First-principles data

Crystal	Space group	Functional	Mean atomic volume [Å^3/atom]
LiZnSO4F	C2/c	HSE06 hybrid DFT	11.6